Formula  Case  Theory  Remark  Result
P substituting for Co at the Σ9 (221)[1-10] symmetric tilt grain boundary in fluorite CoSi2  1 solute atom per 1.27 nm²  RPBE  not checked against measurements  min E<sub>seg</sub> vs. substitutional solute in bulk CoSi<sub>2</sub> (E<sub>seg</sub> < 0: segregation favored) 0.00 eV
Cl substituting for Co at the coincidence interface of Si-terminated CoSi2(111) with β-Si3N4(0001)  A = 0.49 nm² per solute, coincidence lattice of 4:1 surface meshes, azimuthal rotation 0°, Si<sub>3</sub>N<sub>4</sub> strained by -1.2% and -1.2%  DFT-r2SCAN  not checked against measurements; an idealized interface, with no sites tried inside the Si3N4; the solute relaxes over 1 Å off that site  min E<sub>seg</sub> vs. substitutional solute in bulk CoSi<sub>2</sub> (E<sub>seg</sub> < 0: segregation favored) -1.38 eV
Co occupying an interfacial Si site in the coincidence-matched Si-terminated CoSi<sub>2</sub>(111)/Ru(0001) heterostructure  a single antisite atom per 0.86 nm², 7:13 in-plane cell ratio, misoriented by 5.2°, Ru strained 2%/2%  RPBE  not checked against measurements; an idealized interface, with no sites tried inside the Ru; the antisite atom relaxes over 1 Å off that site  min E<sub>seg</sub> vs. substitutional solute in bulk CoSi<sub>2</sub> (E<sub>seg</sub> < 0: segregation favored) -0.44 eV
Co replacing Si at the coincidence-lattice interface between Si-terminated CoSi<sub>2</sub>(111) and Ta-terminated TaN(0001) in the WC structure  antisite replacing Si, d = 3.0 Å from the interface plane, antisite density 1/0.86 nm⁻², coincidence cell 7:12, twist 10.9°, ε(TaN) = -2.2%, -2.2%  DFT-r2SCAN  not checked against measurements; an idealized interface, with no sites tried inside the TaN; the antisite atom relaxes over 1 Å off that site  E<sub>seg</sub> relative to a substitutional site in bulk CoSi<sub>2</sub> (negative if bound) 0.02 eV